Simulation summary

B27 iron monoboride | r2SCAN with spin-orbit coupling in second variation | orbital magnetic moment of the most magnetic atom (r2SCAN): 0.028 μ_B
dicobalt boride (Co2B) (P6222, hexagonal) | r2SCAN with spin-orbit coupling in second variation | orbital magnetic moment of the most magnetic atom (r2SCAN): 0.048 μ_B